HgNb2O6 (space group C2/m) by r2SCAN shifted to the HSE06 gap -> zero-frequency electronic refractive index 2.15, electronic dielectric constant 4.62, real refractive index (589 nm) 2.21, birefringence in the long-wavelength limit 0.183, birefringence at a wavelength of 589 nm 0.199, Abbe number (ν_d) 27
LiFeF4 (space group C2/c) by r2SCAN+U shifted to the HSE06 gap -> zero-frequency electronic refractive index 1.45, electronic dielectric constant 2.11, real refractive index (589 nm) 1.47, birefringence in the long-wavelength limit 0.012, birefringence at a wavelength of 589 nm 0.014, Abbe number (ν_d) 38
Fr2TeBr4Cl2 (space group I4/mmm) by r2SCAN+rVV10 shifted to the HSE06 gap -> zero-frequency electronic refractive index 2.13, electronic dielectric constant 4.52, real refractive index (589 nm) 2.29, birefringence in the long-wavelength limit 0.150, birefringence at a wavelength of 589 nm 0.240, Abbe number (ν_d) 7.3
LTT NiPr₂O₄ by r2SCAN+U shifted to the HSE06 gap -> zero-frequency electronic refractive index 2.13, electronic dielectric constant 4.53, real refractive index (589 nm) 2.18, birefringence in the long-wavelength limit 0.072, birefringence at a wavelength of 589 nm 0.075, Abbe number (ν_d) 32
orthorhombic Cu₂O₅S (space group Pnnm) by r2SCAN shifted to the HSE06 gap -> zero-frequency electronic refractive index 1.88, electronic dielectric constant 3.53, real refractive index (589 nm) 1.98, birefringence in the long-wavelength limit 0.297, birefringence at a wavelength of 589 nm 0.412, Abbe number (ν_d) 8.5; vs measured: Cu2O5S (dolerophanite): refractive index 1.82 (at 589 nm, single value listed)
La2TiVS6 (space group P21/c) by r2SCAN shifted to the HSE06 gap -> zero-frequency electronic refractive index 3.22, electronic dielectric constant 10.4, real refractive index (589 nm) 1.73, birefringence in the long-wavelength limit 0.190, birefringence at a wavelength of 589 nm 1.183, energy at which direct absorption first reaches 1 per micrometre 1.37 eV
monoclinic NpTlSe₂F (space group P2₁/m) by r2SCAN+rVV10 shifted to the HSE06 gap -> zero-frequency electronic refractive index 2.46, electronic dielectric constant 6.03, real refractive index (589 nm) 2.78, birefringence in the long-wavelength limit 0.384, birefringence at a wavelength of 589 nm 0.670, energy at which direct absorption first reaches 1 per micrometre 2.12 eV
tetragonal BeCdTe₂ (space group P4̄m2) by r2SCAN+rVV10 shifted to the HSE06 gap -> zero-frequency electronic refractive index 2.67, electronic dielectric constant 7.15, real refractive index (589 nm) 2.91, birefringence in the long-wavelength limit 0.070, birefringence at a wavelength of 589 nm 0.063, energy at which direct absorption first reaches 1 per micrometre 2.55 eV